DFT results

When Al2 Au2 Y1 (P4/nmm, No. 129) is calculated with r²SCAN, the bulk elastic modulus is 113 GPa.

When Pd2 Ti1 Zn1 (Pmmn, No. 59) is calculated with r²SCAN, the bulk elastic modulus is 171 GPa.

We ran r²SCAN on N7 P3 Sc2 (P-42₁m, No. 113) and found that its bulk elastic modulus is 196 GPa.

When La3 Ni4 O2 P4 (I4/mmm, No. 139) is calculated with r²SCAN, the bulk elastic modulus is 105 GPa.

When Bi4 Br2 O5 (P2₁, No. 4) is calculated with r²SCAN, the bulk elastic modulus is 36 GPa.

We ran r²SCAN on Pt4 Si3 Ta1 Y2 (P-4m2, No. 115) and found that its bulk elastic modulus is 171 GPa.

We ran r²SCAN on Ti5Au2C3 (R-3m) and found that its bulk elastic modulus is 182 GPa.

We ran r²SCAN on Cu1 O6 Sr2 Ta1 (C2/m, No. 12) and found that its bulk elastic modulus is 117 GPa.